Q: What does r2SCAN ΔSCF on r2SCAN+rVV10 geometries give for a Zr atom (bonded to 4 Cl, and to 2 O of the surface) of intact adsorbed ZrCl4 on α-cristobalite SiO$_{2}$(101) slab with single (Q3) silanols at a coverage of 4.9 nm⁻² (coverage 0.61 per nm²) (remark: its lab check passed, but had no case like this; its calibration, in a metal, may not carry over; less sure for a transition metal in a compound)?
A: The zirconium 3d5/2 ionisation energy referred to the adsorbate-free surface's vacuum level after calibration against a single measured line is 188.15 eV.

Task: estimate the r2SCAN-D4//ωB97X-D3(BJ) result for the gas-phase dissociation SnCl3(OtBu) → SnCl2(OtBu) + Cl (remark: not checked against measurements).
Answer: BDE(0 K) 3.50 eV